{"compound": "americium phosphide", "space_group": "R-3m", "method": "GGA-PBEsol", "remark": "not the ground state", "maximum zone-centre vibrational frequency of the computational cell [cm⁻¹]": 248.5, "largest on-site spin moment [Bohr magnetons]": 5.795}